crystal & space group & system & method & remark & result \\
\hline
rhombohedral BaTiO3 & R3m & Co substituting for Ti, 1 in 9 & r2SCAN & - & lattice parameter a 5.682 Å; unit-cell edge length c 6.996 Å; avg. dopant–NN distance (6 neighbors) 2.038 Å; change in average atomic volume 0.095 % \\
Ag₃AlSn₄Sr₂ & #115 & - & HISS & - & mean density of states in a window of roughly ±0.4 eV centred on EF 0.210 states/eV per atom \\
Sc4IrAl3 & Pmmm & neutral Sc vacancy (next to 6 Al, 2 Ir and 6 Sc), 32-atom cell, from the pure elements & HSE06 & doubtful: it includes the strain energy of another functional's geometry & E_f 1.8 eV \\
TiV4Cr & C2/m & (010) surface, 8.3 Å film & r2SCAN+rVV10 & - & calculated band gap Eg 0.0 eV \\
Ag₂RuSc₃ & - & (110) film, ≈9-Å-thick layer with the outermost Ag substituted by Cu, indices in the ordered crystal's lattice basis & HSE06 & - & calculated band gap Eg 0.0 eV \\
β-As₂Te₃ & - & bismuth atom occupying a tellurium lattice site (6-fold site), 1-in-21 replacement & vdW-DF-cx & - & calculated energy gap between occupied and unoccupied states 0.000 eV \\
ordered Cd₀.₅Hg₀.₅S & #65 & - & PBEsol & - & mean atomic volume 26 Å³/atom \\
(100) Ba₃CaSr₂ surface & #65 & film 9.9 angstroms in thickness & r2SCAN & doubtful & mean density of states in a window of roughly ±0.2 eV centred on EF 1.390 states/eV per atom \\
(101) AgSr₄ surface & #87 & film 11.2 angstroms in thickness & HSE06 & - & E_vac − EF 2.5 eV \\
SeSn₆Te₄ & #5 & - & PET-OMAD-S (machine-learned potential) & doubtful: the cell and its end members may not have kept one structure & ΔE_mix vs. C2/m Sn₆Se₅ and C2/m Sn₆Te₅ 0.975 meV/atom \\
Hf₃S₇Se₃Sn₂ & #156 & phosphorus atom occupying a selenium lattice site (site 3 of 3), 1-in-9 replacement & r2SCAN+rVV10 & doubtful: it includes the strain energy of another functional's geometry & energy of substitution 1.9 eV \\
SSeSnZn & #160 & sheet, 1L nanosheet & rev-vdW-DF2 & doubtful & average electron effective mass 0.54 m_e \\
HfZrTiTe3Se3 & Cm & - & optPBE-vdW & - & mean density of states in a window of roughly ±0.4 eV centred on EF 0.343 states/eV per atom \\
LaMg₈Zn₄ & #12 & lithium atom occupying a magnesium lattice site (12-fold site), 1-in-16 replacement & r2SCAN & - & energy of substitution 0.0 eV \\
GdNi7O12 & Im-3 & - & HSE06 & - & mean density of states in a window of roughly ±0.4 eV centred on EF 0.111 states/eV per atom; spin polarization near the Fermi level 100 %; largest local spin magnetic moment μ_spin 6.986 μ_B \\
ordered MoSe₀.₅Te₁.₅ & #10 & arsenic atom occupying a selenium lattice site, 1-in-4 replacement & r2SCAN+rVV10 & - & lattice parameter a 6.036 Å; unit-cell parameter b 3.501 Å; unit-cell edge length c 13.75 Å; avg. dopant–NN distance (3 neighbors) 2.515 Å; change in average atomic volume -0.917 % \\